an N vacancy near the interface of Si3N4 on the polar faces of GaN, 5.3 Å into the amorphous Si3N4 from interface 2, the N face, (000-1), of GaN against Si3N4, at a site bonded to 3 Si by HSE06 (remark: one site in one model; a metastable level; includes a wider rearrangement of the stack; not converged with the cell's size; this method missed its lab check) -> ET,vert(+3→+2) − EV(GaN) 3.69 eV, E(q = +2, geometry of q = +3) − E(q = +2, relaxed geometry) 1.66 eV, ET,vert(+2→+3) − EV(GaN) 0.91 eV, E(q = +3, geometry of q = +2) − E(q = +3, relaxed geometry) 1.12 eV, 1D configuration coordinate offset ΔQ, charge states +3/+2 2.7 amu^½ Å
near-interface N vacancy in Al2O3/GaN(0001), 3.5 Å into the GaN from interface 2 (N-face (000-1) GaN against Al2O3), site bonded to 4 Ga by HSE06 (remark: one site in one model; a metastable level; not converged with the cell's size; this method missed its lab check; includes rebonding) -> ET,vert(+3→+2) − EV(GaN) 1.90 eV, E(q = +2, geometry of q = +3) − E(q = +2, relaxed geometry) 1.17 eV, ET,vert(+2→+3) − EV(GaN) -0.26 eV, E(q = +3, geometry of q = +2) − E(q = +3, relaxed geometry) 0.99 eV, 1D configuration coordinate offset ΔQ, charge states +3/+2 6.2 amu^½ Å
dangling bond of N3≡Ga• type near the SiO2 interface with both polar faces of GaN, at a depth of 0.7 Å in GaN, measured from interface 1 between its Ga face (0001) and SiO2 by HSE06 (remark: one site in one model; one charge is only metastable; this method failed its lab check on Si and SiC) -> ET,vert(-1→0) − EV(GaN) 2.95 eV, E(q = 0, geometry of q = -1) − E(q = 0, relaxed geometry) 0.81 eV, 1D configuration coordinate offset ΔQ, charge states 0/-1 3.0 amu^½ Å